crystal & case & functional & remark & O-Al bond length (min) [Å] & maximum bond distance r$_{max}$(O–Al) [Å] & surface–adsorbate O–Si bond length [Å] \\
\hline
bare a-Al$_{2}$O$_{3}$ & surface O atom (bonded to 2 Al, and to Si of the adsorbate; 0.1 Å above the adsorbate-free surface's top heavy atom) beside reacted SiH4 (split into SiH3 (on O) and H (on Al)), coverage 0.90 per nm² & r2SCAN+rVV10 & one small patch, and a learned potential made the glass; other products may be lower & 1.86 & 1.92 & 1.67 \\